| compound | symmetry | theory | remark | mixing energy relative to MoReS₂Te₂ and WReS₂Te₂ in the Cm structure [meV/atom] |
|---|---|---|---|---|
| MoWRe₂S₄Te₄ | #8 | PET-OMat-S (machine-learned potential) | doubtful: it includes the strain energy of another functional's geometry | 2.265 |